Calculated properties

Crystal, Symmetry, System, Method, Remark, log10 of the equilibrium concentration of dissolved O in atoms per host atom at 100 °C, log10 of the equilibrium concentration of dissolved O in atoms per host atom at 400 °C, log10 of the equilibrium concentration of dissolved O in atoms per host atom at 800 °C
TiC, Fm-3m, "interstitial O, O takes a site of C and pushes that atom out, under 1 bar of O2, if no compound forms", DFT (r2SCAN), "not checked against measurements; beyond the dilute limit, so only a formal value", 11.3, 4.5, 1.4
vanadium aluminum carbide, "P6_3/mmc, #194", "O(i) defect, under 1 bar of O2, if no compound forms", PBEsol on rescaled r2SCAN geometries, "not checked against measurements; beyond the dilute limit, so only a formal value", 37.2, 18.2, 9.5
TiTaN2, I41/amd, "interstitial O, under 1 bar each of H2O and H2, if no compound forms", r2SCAN+rVV10 on rescaled r2SCAN geometries, "not checked against measurements; the real crystal is probably full of vacancies, unlike this ideal one", -43.3, -25.1, -16.6